DFT results

Crystal  Case  Method  Remark  Hirshfeld-partitioned spin magnetization on Ca [μB]  Total spin magnetic moment [μB]
one Ca atom on free-standing monolayer 1T-TiS2 with one S vacancy in the upper face  where it lands from below  r2SCAN+rVV10  the spin state depends on the k-mesh  0.00  3.1